Calculated properties

wurtzite BP (P63mc), (10-10) surface, 11.0 Å film by LDA => electron affinity 4.71 eV
orthorhombic ZrCoSi (Pnma), (100) surface plane, 16.0 Å thin film by PBEsol => WF 4.78 eV
tetragonal Ga$_6$AlAs$_5$Sb$_2$ (I$\bar{4}$m2), neutral arsenic monovacancy (site 3 of 3), 28-atom supercell, referenced to the pure elements by PBEsol => defect formation energy 2.78 eV
cinnabar-type HgO by vdW-DF-C09 => enthalpy of formation -0.63 eV atom⁻¹; vs observed: formation enthalpy = -89.54 kJ/mol (red hexagonal)
monoclinic HfMoSn$_2$Se$_8$ (C2/m), freestanding sheet, 2 layers thick by HSE12s (remark: not the ground state) => theoretical band gap 0.00 eV
tetragonal Ti$_2$CrZn (P4/mmm), tantalum dopant on a titanium site, 1 of 16 replaced by r2SCAN => unit-cell parameter a 3.093 Å, unit cell dimension c 6.128 Å, mean dopant–neighbour distance over the 14 closest atoms 2.857 Å, relative change in mean atomic volume 0.255 %
orthorhombic MoI$_3$ (Pmmn), selenium dopant on an iodine site (site 2 of 4), 1 of 24 replaced by LDA (remark: doubtful: it includes the strain energy of another functional's geometry) => substitution energy -2.46 eV
InSn3Se4 (P4/mmm), (110) surface, 14.8 Å film by r²SCAN+SOC (remark: doubtful: it includes the strain energy of another functional's geometry) => surface energy 0.21 J m⁻²
cubic CsK$_2$Sb (Fm$\bar{3}$m), rubidium dopant on a cesium site, 1 of 8 replaced by r2SCAN => unit-cell parameter a 8.633 Å, mean dopant–neighbour distance over the 8 closest atoms 3.723 Å, relative change in mean atomic volume -0.440 %
monoclinic La$_2$AgSi (P2$_1$/m), (010) surface plane, 8.8 Å thin film by HSE06 => DOS within ~0.2 eV of E$_F$ 0.704 states/eV per atom
ScCo (Pm-3m), Hf substituting for Sc, 1 in 16 by PBEsol => substitution energy -0.23 eV
ScMo2Al4 (I4/mmm), (101) surface, 16.5 Å film by PET-OMAD-S (machine-learned potential) => surface energy 1.94 J m⁻²
tetragonal BaAu$_3$Ge (I4mm), (100) surface plane, 4.7 Å thin film by r²SCAN+SOC => DOS within ~0.2 eV of E$_F$ 0.587 states/eV per atom
MgZn3Se2TeS (Cm) by PET-OMat-S (machine-learned potential) => v$_t$ (polycrystal) 2.261 km s⁻¹, elastic-constant Debye temperature T$_D$ 257.3 K
MoPd7Rh (Fmm2) by r2SCAN => volume per atom 14.8 Å3/atom
monoclinic KGeF$_3$ (P2$_1$/m), (100) surface plane, 13.5 Å thin film by SevenNet-l3i5+D3(BJ) (machine-learned potential) => surface energy 0.29 J m⁻²
monoclinic Cs$_3$IrF$_6$ (C2/m), (010) surface plane, 9.6 Å thin film by r2SCAN => theoretical lowest direct bandgap 2.569 eV
Rb2Mo3As3 (P-6m2), neutral Rb vacancy (site 1 of 2), 32-atom cell, from the pure elements by r2SCAN (remark: doubtful) => defect formation energy 1.85 eV
KCrS2 (P-3m1) by HSE12 => theoretical band gap 2.72 eV
orthorhombic TiCo$_6$Al$_5$ (Cmmm) by HSE06 => theoretical band gap 0.00 eV
triclinic TiSn$_3$S$_5$Se$_3$ (P1), neutral selenium monovacancy (site 1 of 3), 24-atom supercell, referenced to the pure elements by LDA (remark: doubtful: it includes the strain energy of another functional's geometry) => defect formation energy 0.94 eV
rhombohedral Ba$_2$IrGa (R3m) by r²SCAN+SOC => DOS within ~0.4 eV of E$_F$ 0.885 states/eV per atom
AgRhF4 (P21/c), Co substituting for Rh, 1 in 4 by r2SCAN => M$_{tot}$ per cell 3.919 Bohr magnetons, maximum atom-resolved spin moment 2.979 Bohr magnetons
tetragonal Ba$_2$LaTi$_2$O$_7$ (I4/mmm), neutral titanium monovacancy, 24-atom supercell, referenced to the pure elements by WC (remark: doubtful: it includes the strain energy of another functional's geometry) => defect formation energy 9.51 eV
monoclinic Ba$_2$HgO$_2$Br$_2$ (C2/m), (010) surface plane, 10.6 Å thin film by MACE-MPA-0+D3(BJ) (machine-learned potential) => surface energy 0.60 J m⁻²
LaO, (110) slab, thickness ~10 Å, Nd replacing the outermost La atoms by PBEsol => magnetic moment 0.47 Bohr magnetons per atom
orthorhombic CuZn$_3$Ga (Cmcm), (100) surface plane, 6.4 Å thin film by MS1 (remark: doubtful) => DOS within ~0.2 eV of E$_F$ 0.367 states/eV per atom
NiSi2 (Fm-3m), Ta substituting for Ni, 1 in 8 by optB88-vdW (remark: doubtful: it includes the strain energy of another functional's geometry) => substitution energy 2.54 eV
Ta3VS10 (Pm) by rVV10 => volume per atom 27.4 Å3/atom
monoclinic CdSn$_2$O$_2$Br$_2$ (C2/m), freestanding sheet, 3 layers thick by HSE06 => theoretical band gap 2.87 eV
monoclinic GeS$_2$O$_8$ (C2/m) by HSE06+D3(BJ) => theoretical widest DOS gap near the Fermi level E$_F$ 5.755 eV, theoretical occupied-unoccupied gap 5.755 eV
monoclinic Ba$_4$PI$_5$ (C2/m), (010) surface plane, 9.7 Å thin film by HSE06 => E$_{vac}$ − E$_{VBM}$ 4.36 eV